Simulation summary

barium calcium fluoride (BaCaF4) in R-3m, (0001) biaxial strain, ε = +2% / PET-MAD-S 1.6 (machine-learned potential) / average volume per atom 17.0 A^3/atom
beta-NaFeO2-type magnesium silicon nitride, -2% axial strain in the [100] direction / DFT-PBE / average volume per atom 10.7 A^3/atom